Computed values

Q: What does HSE06 give for tetragonal InPt2Sc3(110) surface (P4/mmm) (9.3 Å thick)?
A: The density of states N(E) averaged over approximately E_F ± 0.2 eV is 0.453 states/eV per atom.

Q: What does PBEsol give for a film, in (111) orientation, of Pt (thickness of about 9 Å, with substitution of the outermost Pt by Ni)?
A: The density of states N(E) averaged over approximately E_F ± 0.2 eV is 1.836 states/eV per atom, the spin polarisation near the Fermi level is -69.21 % and the max. atomic spin moment m_s is 0.894 Bohr magnetons.

Q: What does HSE06 give for monoclinic CCr2Sc2Si2(100) surface (C2/m) (4.2 Å thick)?
A: The density of states N(E) averaged over approximately E_F ± 0.2 eV is 0.238 states/eV per atom, the spin polarisation near the Fermi level is 44.72 % and the max. atomic spin moment m_s is 2.968 Bohr magnetons.

Task: estimate the r2SCAN+SOC result for tetragonal BaIrP2Rh(100) surface (I-4m2) (7.8 Å thick).
Answer: density of states N(E) averaged over approximately E_F ± 0.2 eV 0.287 states/eV per atom

Task: estimate the BEEF-vdW result for rhombohedral CuGa2LaPt4(11-20) surface (R-3m) (10.6 Å thick).
Answer: density of states N(E) averaged over approximately E_F ± 0.2 eV 0.438 states/eV per atom

Task: estimate the MS-PBEl result for orthorhombic AuSr2(001) surface (Pnnm) (9.0 Å thick).
Answer: density of states N(E) averaged over approximately E_F ± 0.2 eV 0.706 states/eV per atom

Q: What does AM05 give for tetragonal LaNiO4Sr (I4mm)?
A: The density of states N(E) averaged over approximately E_F ± 0.2 eV is 0.195 states/eV per atom, the spin polarisation near the Fermi level is -2.46 % and the max. atomic spin moment m_s is 0.156 Bohr magnetons.

Q: What does HSE06+D3(BJ) give for a sheet of Nb2WMo2S10 (Cm) (1 layer)?
A: The density of states N(E) averaged over approximately E_F ± 0.2 eV is 0.228 states/eV per atom.

Q: What does r2SCAN+SOC give for cubic Al2CY6(111) surface (Fm-3m) (22.1 Å thick)?
A: The density of states N(E) averaged over approximately E_F ± 0.2 eV is 0.651 states/eV per atom.

Q: What does r2SCAN give for orthorhombic CaCu2GaGe(100) surface (Imm2) (12.0 Å thick)?
A: The density of states N(E) averaged over approximately E_F ± 0.2 eV is 0.315 states/eV per atom.

Q: What does PBEsol give for rhombohedral BaInPt2(11-20) surface (R-3m) (4.6 Å thick)?
A: The density of states N(E) averaged over approximately E_F ± 0.2 eV is 0.461 states/eV per atom.

Q: What does BEEF-vdW give for monoclinic Au5Hf (C2/m)?
A: The density of states N(E) averaged over approximately E_F ± 0.2 eV is 0.435 states/eV per atom.